According to HSE06 ΔSCF on r2SCAN+rVV10 geometries, a C atom (bonded to N and 2 C; C-N 1.37 Å, C-C 1.39 to 1.40 Å) of intact adsorbed benzotriazole on dried non-crystalline SiO2 with strained, surface-exposed Si and free OH at an areal density of 1.4 nm⁻² (coverage 0.69 per nm²) (remark: its lab check passed, but had no case like this; one small patch, and a learned potential made the glass; the surface is metastable, as it has a lower form) has an E_B(C 1s) (adsorbate-free surface E_vac = 0, calibrated to one experimental line) of 293.24 eV.